DFT results

compound & symmetry & case & functional & remark & result \\
\hline
ordered W$_{0.5}$Mo$_{0.5}$Ge$_{0.5}$Si$_{1.5}$ & P4mm & - & DFT (LDA) & - & density of states within about 0.4 eV of the Fermi energy 0.157 states/eV per atom \\
YZn$_{2}$O$_{6}$ & P-31m & - & r2SCAN-L & - & density of states within about 0.4 eV of the Fermi energy 1.196 states/eV per atom \\
Pt7Pd & Fm-3m & - & DFT-PBEsol & - & density of states within about 0.4 eV of the Fermi energy 1.524 states/eV per atom \\
CaRh$_{2}$GaSi & I4mm & Al$_{Ga}$, substitution level 1/5 & DFT-PBEsol & - & density of states within about 0.4 eV of the Fermi energy 0.401 states/eV per atom \\
Ta$_{3}$WS$_{7}$Se & Cm & Sb$_{S}$ (site 2 of 7), substitution level 1/21 & rVV10 & - & density of states within about 0.4 eV of the Fermi energy 0.528 states/eV per atom \\
Sc$_{10}$Sb$_{3}$Te$_{3}$ & P-62m & - & DFT-PBEsol & - & density of states within about 0.4 eV of the Fermi energy 0.792 states/eV per atom \\
NbPtSi & Pnma & - & WC & - & density of states within about 0.4 eV of the Fermi energy 0.574 states/eV per atom \\
MnFe2Ni2 & P4/mmm & Cr substituting for Fe (next to 4 Fe, 4 Mn and 4 Ni), 25% Cr & DFT-PBEsol & doubtful & density of states within about 0.4 eV of the Fermi energy 1.091 states/eV per atom; degree of spin polarisation around E$_{F}$ 1.19 %; total spin moment m$_{s}$ of the cell 8.14 Bohr magnetons; maximum atom-resolved spin moment 2.486 Bohr magnetons \\
Be12Fe & I4/mmm & Pt substituting for Fe, 1 in 4 & mTASK & - & density of states within about 0.4 eV of the Fermi energy 0.145 states/eV per atom \\
Ba$_{2}$CoZnN & P4/mmm & Mg$_{Co}$, substitution level 1/6 & DFT-PBEsol & - & density of states within about 0.4 eV of the Fermi energy 0.649 states/eV per atom \\
Mg3Y3CuGe2 & P-62m & - & DFT-PBEsol & - & density of states within about 0.4 eV of the Fermi energy 0.375 states/eV per atom \\
Bi$_{3}$SeS$_{3}$ & P2$_{1}$/m & - & DFT-PBEsol & - & density of states within about 0.4 eV of the Fermi energy 0.265 states/eV per atom \\
Sc$_{3}$ZrSn$_{2}$N$_{2}$ & P3m1 & Ti$_{Zr}$, substitution level 1/4 & DFT (r2SCAN) & - & density of states within about 0.4 eV of the Fermi energy 0.389 states/eV per atom \\
ordered In$_{0.5}$Al$_{0.5}$Sb & Cm & - & DFT (r2SCAN) & - & density of states within about 0.4 eV of the Fermi energy 0.382 states/eV per atom \\
ZrRuAl & P31m & Sn substituting for Al, 1 in 9 & HSE12 & - & density of states within about 0.4 eV of the Fermi energy 0.476 states/eV per atom \\
Ti5Ru8Al3 & P2/m & Cd substituting for Al (site 2 of 2), 1 in 6 & optB88-vdW & - & density of states within about 0.4 eV of the Fermi energy 0.485 states/eV per atom \\